Computed values

| crystal | system | theory | Nb–Cl distance (bond broken in the reaction) [Å] | Nb-Cl Mayer bond order (bond broken by the reaction) | Nb-Si internuclear distance for the bond formed in going from reactants to products [Å] | Nb–Si Mayer BO (bond made in the reaction) | Si-Cl internuclear distance for the bond formed in going from reactants to products [Å] | Si–Cl Mayer BO (bond made in the reaction) |
|---|---|---|---|---|---|---|---|---|
| the reactant complex of the gas-phase insertion NbCl5 + SiH2 → Nb(SiH2Cl)Cl4 | singlet | ωB97X-D3(BJ) | 2.52 | 0.59 | 3.14 | 0.29 | 2.26 | 0.69 |